Calculated properties

Compound; Case; Method; Remark; Total number of ruptured back bonds in the cell
(0001) face of β-Si3N4 (6.0 OH + 6.0 NH per nm²) after adsorption of 4.0 HF per nm²; 1.50 nm² slab cell; r2SCAN+rVV10; "a rebuilt layer, which a real surface needn't reach; the starting surface has a lower form"; 12
HF-treated MoO3(010) (alpha phase, bare before treatment, 7.0 molecules adsorbed per nm²); 1.29 nm² slab cell; r2SCAN+rVV10; "a rebuilt layer, which a real surface needn't reach; the slab may be too thin"; 7
AlN(0001) surface precovered with 3/4 ML OH and 1/4 ML H2O atop Al, with 4.0 HF per nm² then adsorbed; 1.00 nm² slab cell; r2SCAN+rVV10; "a rebuilt layer, which a real surface needn't reach; the polar slab has an unscreened field; the starting surface has a lower form"; 9
initially bare 4H-SiC(11-20) after adsorption of 14.9 F per nm²; 1.07 nm² slab cell; r2SCAN+rVV10; a rebuilt layer, which a real surface needn't reach; 10
initially clean MgO(100) with 11.4 nm⁻² O exchanged for S; 1.41 nm² slab cell; r2SCAN+rVV10; "a rebuilt layer, which a real surface needn't reach; the slab may be too thin"; 12
initially bare rutile GeO2(110), after replacing 2.8 O per nm² by S; 1.07 nm² slab cell; r2SCAN+rVV10; sensitive to the slab's thickness; 0
initially bare Ag(111), after adsorbing 3.5 H per nm²; 0.86 nm² cell; r2SCAN+rVV10; -; 0
initially bare Si(100), with buckled dimers (p(2×2)), after adsorbing 13.5 F per nm²; 1.18 nm² cell; r2SCAN+rVV10; a rebuilt layer, which a real surface needn't reach; 7
Ge(100)-(2×1), with one H on each dimer atom, after adsorbing 0.8 HF per nm²; 1.28 nm² cell; r2SCAN+rVV10; a rebuilt layer, which a real surface needn't reach; 1
initially bare Rh(100), after adsorbing 13.9 Br per nm²; 1.15 nm² cell; r2SCAN+rVV10; "a rebuilt layer, which a real surface needn't reach; its electronic state is in doubt"; 32
fluorinated anatase TiO2(101), with 5.2 terminal F and 5.2 bridging F per nm², after adsorbing 3.4 HF per nm²; 1.16 nm² slab cell; r2SCAN+rVV10; a rebuilt layer, which a real surface needn't reach; 5
diamond(100) slab with Cl surface coverage of 19.8 atoms per square nanometre, built from the bare (2×1) surface with symmetric dimers; 1.01 nm² slab cell; r2SCAN+rVV10; "a rebuilt layer, which a real surface needn't reach; r2SCAN+rVV10's magnetism here may be an artefact"; 32